DFT results

2H-S2W, Ca on the W site by DD-RSH-CAM => dNN(Ca–S) at q = 0 2.57 Å, Ca displacement from the ideal lattice site, charge state 0 0.00 Å, dNN(Ca–S) at q = -1 2.56 Å, Ca displacement from the ideal lattice site, charge state -1 0.01 Å